Computed values

O dangling bond (backed by one Si) with Cl in place of the O near the interface of SiO2 on Si0.75Ge0.25(110) strained to Si, within non-crystalline SiO₂, 5.8 Å from interface no. 1; DFT (r2SCAN) (remark: one site in one model; not checked against measurements); passivation reaction energy (negative = exothermic) with Cl₂ and O₂ molecules as reservoirs, E_F at mid-gap of Si₀.₇₅Ge₀.₂₅: -0.16 eV